DFT results

Q: What does the Bethe-Salpeter equation for an X-ray absorption spectrum (on r2SCAN's bands) give for Al4B6O15 (R3) (remark: at one of O's 5 sites)?
A: The O K-edge XANES first-peak cross section (BSE) is 1.00 Mb.

Q: What does the Bethe-Salpeter equation for an X-ray absorption spectrum (on r2SCAN's bands) give for BiZrO$_4$ (P$\bar{1}$) (element: O, site: O5) (remark: at one of O's 8 sites)?
A: The O K-edge XANES first-peak cross section (BSE) is 0.36 Mb.

Q: What does the Bethe-Salpeter equation for an X-ray absorption spectrum (on r2SCAN's bands) give for Cs2Al2As2O7 (Imm2) (remark: at one of O's 3 sites)?
A: The O K-edge XANES first-peak cross section (BSE) is 1.97 Mb.

Q: What does the Bethe-Salpeter equation for an X-ray absorption spectrum (on r2SCAN's bands) give for Mg$_4$ZnO$_5$ (I4/m) (remark: at one of O's 2 sites)?
A: The O K-edge XANES first-peak cross section (BSE) is 0.79 Mb.